Calculated properties

Formula & Symmetry & System & Theory & Remark & Harmonic mean of the directional hole effective masses [m_0] \\
\hline
NaScTe₂ & I4/mcm, tetragonal & at 1 GPa & PBE+D3(BJ) & - & 0.507 \\
TaNbO5 & Cmcm & at 2 GPa & DFT (PBE) & doubtful & 1.580 \\
La5ScO9 & P3m1 & - & DFT (PBE) & doubtful & 5.822 \\
ZrSiC₂ & P6₃mc, hexagonal & - & DFT (PBEsol) & - & 0.212 \\